Simulation summary

A freestanding sheet of PbBr2 (bilayer, 0° twist, Br atop Pb) was studied in r²SCAN+rVV10, where its computed direct band gap equals 3.199 eV. A sheet of Sb2SSeTe was studied in HSE03, where its computed direct band gap equals 1.294 eV. Within r²SCAN+rVV10, a sheet of GeBiSbTe4 (two layers, parallel, Te over Ge) is found to have a computed direct band gap of 0.184 eV. A freestanding sheet of PbSrPI was studied in HSE06, where its computed direct band gap equals 1.731 eV. A freestanding sheet of HfSe2 (bilayer, 0° twist, Se atop Hf) was studied in PBE0@PBE, where its computed direct band gap equals 3.065 eV. A sheet of Sc2SeTe2 was studied in HSE03, where its computed direct band gap equals 1.775 eV. Within HSE06, a sheet of InSe is found to have a computed direct band gap of 2.538 eV. A sheet of WSe2 (two layers, turned 180°, Se over a hollow) was studied in r2SCAN, where its computed direct band gap equals 1.729 eV. A sheet of SbBiSeTe2 (two layers, parallel, Te over Te) was studied in r²SCAN+rVV10, where its computed direct band gap equals 0.958 eV. A freestanding sheet of SnSSe (bilayer, 180° twist, S on top of Se) was studied in r²SCAN+D3(BJ), where its computed direct band gap equals 1.410 eV. Within revPBE+D3, a freestanding sheet of SnS2 (bilayer, 0° twist, S atop Sn) is found to have a computed direct band gap of 1.590 eV. Within HSE06, a sheet of GaSe (two layers, parallel, Se over Ga) is found to have a computed direct band gap of 2.498 eV. Within GFN1-xTB (tight binding), a freestanding sheet of GeC is found to have a computed direct band gap of 2.380 eV. A freestanding sheet of GaS (parallel-stacked bilayer, S on top of S) was studied in optB88-vdW, where its computed direct band gap equals 2.039 eV. A freestanding sheet of WSeTe (bilayer, 0° twist, Te atop Se) was studied in LDA, where its computed direct band gap equals 0.820 eV. A freestanding sheet of PbSe was studied in LDA, where its computed direct band gap equals 1.903 eV.